According to HSE06, KLi2Sb in Amm2, no. 38 has a theoretical minimum direct energy gap of 1.200 eV.